DFT results

crystal, space group, theory, remark, lowest zone-center optical phonon frequency (negative if imaginary) [cm⁻¹]
Zr3TaSi2 (zirconium tantalum silicide), Fmm2, PBEsol, -, 127.6
intermetallic CoAgCu5, R3m, EAM (force field), -, 32.74
KPdH (potassium palladium hydride), Cmcm, MACE-MPA-0 (machine-learned potential), -, 37.31
intermetallic Mg2Au9, C2/m, PBEsol, -, 54.86
intermetallic FeCo2Ni, P4mm, MEAM (force field), -, 116.0
intermetallic La2Fe3, P-3m1, PET-OMat-S (machine-learned potential), doubtful: it relaxed to a cell whose proportions differ from the given one's by over 8%, 52.96
intermetallic Ir4Al, I4/m, SevenNet-l3i5 (machine-learned potential), -, 112.6
intermetallic TiTaAl, P6_3/mmc, EAM (force field), -, -56.10
intermetallic MnRh5In4, P4/mmm, MACE-MPA-0 (machine-learned potential), -, 54.54
YRhNiB2C, I-4m2, PBEsol, -, 120.4
CaZrP2 (calcium zirconium phosphide), R3m, PBEsol, -, 137.2
intermetallic CaPd4Sn2, I4/mcm, PET-OMat-S (machine-learned potential), -, 31.51
SrCuPtGe2 (strontium copper platinum germanide), I-4m2, PET-OMAD-S (machine-learned potential), -, 20.62
Pt7AlGe2, I4/mmm, PBEsol, -, 62.20
intermetallic Pd4Au3Sn2, C2/m, PET-OMAD-S (machine-learned potential), -, 41.58
intermetallic TaPt, Pmma, PET-OMat-S (machine-learned potential), -, 45.70
Pd3AuZn4, P4/mmm, PBEsol, -, 54.01
Nb8Fe, Fmmm, PBEsol, -, 119.3
LaCu2P2 (lanthanum copper phosphide), P-3m1, PBEsol, -, 87.85
AgBi2O3F, P21/m, SevenNet-l3i5+D3(BJ) (machine-learned potential), -, 35.12
intermetallic Ti4RuPd, P4/mmm, PBEsol, -, 106.0
Ba3Cu2O5 (barium copper oxide), Immm, MACE-MPA-0 (machine-learned potential), -, 68.92
intermetallic IrCo2Ga, F-43m, MACE-MPA-0 (machine-learned potential), -, 139.8
intermetallic La2PtPd, R-3m, PET-MAD-S 1.6 (machine-learned potential), -, 70.97